Simulation summary

Compound, Space group, Case, Theory, Remark, Work function [eV]
(100)-oriented tetragonal Sr2Sb surface, I4/mmm, 12.4 Å thick film, EV93, -, 2.35
Zr3CoBi, P21/m, "(001) surface, 13.9 Å film", HSE, -, 3.29
Pd8Au, I4/mmm, "(100) surface, 16.5 Å film", WC, -, 4.77
(11-20)-oriented rhombohedral Mg2YPd4Al surface, R-3m, 4.5 Å thick film, GGA-PBEsol, -, 3.63
(110)-oriented cubic V3Mo surface, Fm-3m, 4.2 Å thick film, r2SCAN+SOC, -, 4.66
(001)-oriented tetragonal Co8Ga surface, I4/mmm, 3.5 Å thick film, HISS, "doubtful: the cells may be in different spin or electronic states, so their differences needn't come from the stated change", 4.15
TiRu2Ge, -, "film, in (110) orientation,, about 8 Å thick, with lead in place of the outermost germanium", MS-PBEl, -, 4.03
(001)-oriented orthorhombic SrZnGa2 surface, Cmcm, 10.1 Å thick film, r²SCAN, -, 4.03
(101)-oriented tetragonal Sc2Sb surface, P4/nmm, 14.7 Å thick film, r2SCAN+SOC, -, 2.76
(10-10)-oriented hexagonal Sc3Ir2In3 surface, P-62m, 19.2 Å thick film, r²SCAN, -, 3.51
(100)-oriented orthorhombic Pd3Au3Cu2 surface, Immm, 9.8 Å thick film, HSE12, -, 5.02
(100)-oriented orthorhombic Cu2InSn surface, Pmmn, 6.1 Å thick film, LDA, -, 4.24
(11-20)-oriented hexagonal Ti4SnC2Se surface, P-6m2, 4.8 Å thick film, r2SCAN+rVV10, -, 3.82
SrNiGe2, R-3m, "(11-20) surface, 8.0 Å film", LDA, -, 3.72
Zr2AlSi2, -, "(100) film, about 8 Å thick (on the ordered crystal's own axes), with Ga for the outermost Al", r²SCAN, -, 4.11
La3Pd6Zn2Al, P-3m1, "(10-10) surface, 4.9 Å film", GGA-PBEsol, -, 4.05
Ir2Co4Pt, Imm2, "(100) surface, 3.9 Å film", r²SCAN, doubtful, 4.60
(100)-oriented tetragonal YGeS surface, I4/mmm, 7.5 Å thick film, LDA, -, 4.90
(100)-oriented tetragonal Sr2CoOsO6 surface, I4/m, 5.5 Å thick film, PBEsol+SOC, doubtful, 4.00
MoZn3, P63/mmc, "(0001) surface, 6.6 Å film", r2SCAN+D3(BJ)-ATM, -, 4.44
Ta4Nb, I4/m, "(001) surface, 11.5 Å film", HSE, -, 3.68
HfAgCuIn, F-43m, "(110) surface, 9.2 Å film", r2SCAN+SOC, -, 4.60
(100)-oriented tetragonal Ag3Cu surface, P4/nmm, 8.5 Å thick film, mTASK, -, 3.60
orthorhombic SnSi4C3Ge2, Imm2, "2D form, 1L nanosheet", optB88-vdW, doubtful, 4.96
NbPdZn2, -, "film, in (110) orientation,, thickness: approx. 8 Å, indexing: ordered cell, substitution: W for outermost Nb", BLYP, -, 3.71
(11-20)-oriented trigonal SrScPt2Ga2 surface, P-3m1, 8.8 Å thick film, HSE, -, 3.58
(110)-oriented tetragonal Y4AgIn surface, P4/mmm, 5.0 Å thick film, GGA-PBEsol, -, 3.20
orthorhombic WReSe4, Pmmn, "2D form, layer count 2", optB86b-vdW, -, 4.28
MgSc2Ir, Fm-3m, "(110) surface, 4.7 Å film", HSE, -, 3.60
(100)-oriented monoclinic KAgInCl6 surface, C2, 6.9 Å thick film, LDA, -, 7.01
(110)-oriented tetragonal Ca4Mg surface, P-421c, 9.9 Å thick film, vdW-DF2, -, 2.93
Ba2AgIn2, C2/m, "(010) surface, 5.2 Å film", r²SCAN, -, 2.43